In3AlGa2P6 (No. 12)
functional: r²SCAN
remark: doubtful: the cell and its end members may not have kept one structure
energy of mixing from InAlP2 and InGaP2 in the R-3m structure: 1.206 meV/atom